Computed values

* La8Mg3AgSi8 (space group P4/m, tetragonal): r²SCAN magnetic moment 0.00 μB per atom
* Ba3ScRuAsO4 (space group P4/nmm, tetragonal): GGA-PBEsol magnetic moment 0.00 μB per atom
* SmNiGe (space group Pnma): r²SCAN (remark: 4f moments left out) magnetic moment 0.00 μB per atom
* LiCuO2 (space group P21/c): r²SCAN+U magnetic moment 0.00 μB per atom
* Ba5Sc2Nb14O23F2 (space group I4/mmm): GGA-PBEsol magnetic moment 0.00 μB per atom
* NaLi2Sr8Cu2Si4Cl5 (space group R-3m, rhombohedral): r²SCAN+rVV10 magnetic moment 0.00 μB per atom
* CdAlSbS (space group R3m, rhombohedral): r²SCAN+rVV10 magnetic moment 0.00 μB per atom
* Rb3NaSrCl6 (space group R-3c, rhombohedral): r²SCAN+rVV10 magnetic moment 0.00 μB per atom